Simulation summary

When HfZr2Ti6CN2 (space group Cm) is calculated with HSE06, the energy of formation is -0.90 eV/atom.

We ran MACE-MPA-0 (machine-learned potential) on Ca3SiO (space group Imma) and found that its energy of formation is -1.54 eV/atom.

When Sr2MnZnO2S2 (space group Cm) is calculated with r²SCAN, the energy of formation is -2.13 eV/atom.

When Al6Sn5 (space group R-3c) is calculated with LDA (remark: doubtful: it includes the strain energy of another functional's geometry), the energy of formation is 0.12 eV/atom.

When ordered W0.5Mo0.5Rh (space group P4/mmm) is calculated with PBEsol, the energy of formation is -0.20 eV/atom.

We ran r²SCAN on ordered Cd0.25Zn0.75Te0.25S0.75 (space group Amm2) and found that its energy of formation is -0.75 eV/atom.

When Ag3H2F (space group I4/mmm) is calculated with r²SCAN, the energy of formation is -0.19 eV/atom.

We ran r²SCAN on Ba2NiPdO6 (space group P-3m1) and found that its energy of formation is -1.80 eV/atom.